Simulation summary

freestanding (110)-oriented rutile TiO2 (P42/mnm) film 6 cation layers thick, 2×1 cell, bare, 1 Al_Ti + 1 H_i per 38 Å² cell, dopants in the middle layers by one-shot HSE06 on r2SCAN+rVV10 orbitals and geometries (remark: not checked against measurements; one-shot gaps come out too wide in this compound; the k-mesh can miss a band edge) => electron affinity referenced to the higher of the slab's two vacuum levels 4.59 eV, depth of the conduction band minimum below the lower of the two surface vacuum levels 4.39 eV, calculated band gap (counting any surface states) 3.82 eV
a free-standing (101) film of 8 cation layers cut from polar orthorhombic (Pca21) ZrO2, polar axis c, with 3 × (O replaced by NH) on each face per 37 Å² cell by one-shot HSE06 on r2SCAN+rVV10 orbitals and geometries (remark: not checked against measurements; it may have no barrier to the lower form; sensitive to the arrangement of H; only metastable; the k-mesh can miss a band edge) => bulk-based EA of the positively polarized surface 0.25 eV, bulk-referenced electron affinity (negative polarization face) 1.78 eV
free-standing Hf0.5Zr0.5O2 slab (parent phase: monoclinic P21/c, orientation: (110), cation layers: 8), Hf planes alternating with Zr planes, NH3 coverage: 1 per 38 Å² cell on each face by r2SCAN+rVV10 (remark: not checked against measurements; sensitive to the arrangement of H; the k-mesh can miss a band edge) => electron affinity χ referenced to the bulk CBM on the side with the higher vacuum level 0.62 eV, E_vac − E_CBM(bulk) at the face with the lower vacuum level 0.45 eV
freestanding HfO2 membrane with (211) faces and 5 cation layers, derived from the antipolar orthorhombic Pbca polymorph, Miller indices referred to a 10.0 × 5.2 × 5.0 Å cell, 3 HF adsorbed per 89 Å² surface cell on each side by one-shot HSE06 on r2SCAN+rVV10 orbitals and geometries (remark: not checked against measurements; sensitive to the arrangement of H; the k-mesh can miss a band edge) => electron affinity (EA) based on the bulk conduction band edge, averaged over the top and bottom surfaces 2.69 eV